DFT results

compound; space group; case; theory; remark; result
AlSiSrZn2; I4mm; -; DFT-LDA; -; N(E) within ~0.4 eV of EF 0.253 states/eV per atom
MgHfCu4; F-43m; Pd substituting for Cu, 1 in 16; r²SCAN; -; N(E) within ~0.4 eV of EF 0.438 states/eV per atom
AsBiSc4Se2; P2/m; neutral As vacancy (V_As), 32-atom supercell; GGA-PBEsol; -; N(E) within ~0.4 eV of EF 0.506 states/eV per atom
CaGePt; P213; -; r²SCAN; -; N(E) within ~0.4 eV of EF 0.279 states/eV per atom
CaCu4Si3; P4/mmm; neutral Ca vacancy (V_Ca), 32-atom supercell; r²SCAN; -; N(E) within ~0.4 eV of EF 0.382 states/eV per atom
Ba2BiCu3O6; P4/mmm; -; DFT-LDA; -; N(E) within ~0.4 eV of EF 0.488 states/eV per atom
La2PdZn; P21/m; neutral La vacancy (V_La) (next to 3 Pd and 4 Zn), 32-atom supercell; HISS; -; N(E) within ~0.4 eV of EF 0.728 states/eV per atom
Cr3Ge; Pm-3n; Mg substituting for Ge, 1 in 8; DFT-LDA; -; N(E) within ~0.4 eV of EF 0.713 states/eV per atom
Fe9Ni2Pt; P4/mmm; substitutional Ag impurity at the Fe site (Ag_Fe) (next to 8 Fe), substitution level 1/18; r²SCAN; -; "N(E) within ~0.4 eV of EF 0.812 states/eV per atom; spin polarization near the Fermi level -68.69 %; max. atomic spin moment ms 2.990 Bohr magnetons"
N3Ta2W; P3; neutral N vacancy (V_N), 36-atom supercell; HSE; -; N(E) within ~0.4 eV of EF 0.262 states/eV per atom
PPd5Zn; P4/mmm; neutral interstitial Pd (Pd_i), 28-atom supercell; HISS; -; N(E) within ~0.4 eV of EF 0.258 states/eV per atom
merenskyite (palladium ditelluride); -; substitutional N impurity at the Te site (N_Te), substitution level 1/18; HSE; -; N(E) within ~0.4 eV of EF 0.366 states/eV per atom
Nb2PdS6; C2/m; neutral S vacancy (V_S) (site 1 of 3), 27-atom supercell; r²SCAN; -; N(E) within ~0.4 eV of EF 0.284 states/eV per atom
Cu6Ni3PtSc6; P-6; -; r²SCAN; -; "N(E) within ~0.4 eV of EF 0.667 states/eV per atom; ΔE_mix vs. P-62m Sc3Ni2Cu3 and P-62m Sc3Pt2Cu3 4.446 meV per atom"
As4HfNi4TiZr; Pm; substitutional Ta impurity at the Ti site (Ta_Ti), substitution level 1/4; r²SCAN+SOC; -; N(E) within ~0.4 eV of EF 0.392 states/eV per atom
Sc8Ge3BiTe4; R-3m; -; MGGAC; -; N(E) within ~0.4 eV of EF 0.231 states/eV per atom
AuAg3In8; Pm-3m; -; optB88-vdW; -; N(E) within ~0.4 eV of EF 0.375 states/eV per atom
InOTi3; Cmcm; -; GGA-PBEsol; -; N(E) within ~0.4 eV of EF 0.653 states/eV per atom
AlC2W; P3m1; -; MS2; -; N(E) within ~0.4 eV of EF 0.371 states/eV per atom
C2MoW3; P2/m; neutral C vacancy (V_C) (site 2 of 4), 36-atom supercell; r²SCAN; -; N(E) within ~0.4 eV of EF 0.479 states/eV per atom
Al2CuPt2Ru; P-4m2; neutral Ru vacancy (V_Ru), 24-atom supercell; GGA-PBEsol; -; N(E) within ~0.4 eV of EF 0.715 states/eV per atom
Al2Ba2CaPt7; R-3m; neutral Pt-on-Al antisite (Pt_Al), 48-atom supercell; r²SCAN+rVV10; -; N(E) within ~0.4 eV of EF 0.390 states/eV per atom
beta1-AlCu3; Fm-3m; substitutional vanadium impurity at the Cu site (next to 4 Al and 4 Cu), substitution level 1/24; r²SCAN+D3(BJ)-ATM; -; "N(E) within ~0.4 eV of EF 0.282 states/eV per atom; spin polarization near the Fermi level -9.18 %; cell spin magnetic moment 2.962 Bohr magnetons; max. atomic spin moment ms 2.257 Bohr magnetons"
Hf4Fe4Ir2Rh2AlIn3; Fmm2; -; TPSS; -; N(E) within ~0.4 eV of EF 0.335 states/eV per atom
V5Ru6Zn; Cmmm; -; SG4; -; N(E) within ~0.4 eV of EF 1.081 states/eV per atom
Al3Cu2Sc; P6/mmm; neutral Cu vacancy (V_Cu), 36-atom supercell; r²SCAN; -; N(E) within ~0.4 eV of EF 0.285 states/eV per atom
B2BaIrRh; I-4m2; -; HSE; -; N(E) within ~0.4 eV of EF 0.174 states/eV per atom
Ta2MnFe7Cd2; Pm; -; r²SCAN; -; "N(E) within ~0.4 eV of EF 0.695 states/eV per atom; spin polarization near the Fermi level -14.07 %; max. atomic spin moment ms 2.204 Bohr magnetons"
IrMg4PtSi2; P-6m2; neutral Si vacancy (V_Si) (next to 3 Pt), 32-atom supercell; vdW-DF2; -; N(E) within ~0.4 eV of EF 0.274 states/eV per atom
ScRhAs; P31m; -; r²SCAN; -; N(E) within ~0.4 eV of EF 0.616 states/eV per atom
IrMnPt2; P4/mmm; substitutional Ag impurity at the Ir site (Ag_Ir), substitution level 1/8; GGA-PBEsol; -; "N(E) within ~0.4 eV of EF 0.869 states/eV per atom; spin polarization near the Fermi level 0.09 %; cell spin magnetic moment 0.366 Bohr magnetons; max. atomic spin moment ms 3.514 Bohr magnetons"
BiPd2Sr; R-3m; substitutional P impurity at the Bi site (P_Bi), substitution level 1/8; WC; doubtful; N(E) within ~0.4 eV of EF 0.467 states/eV per atom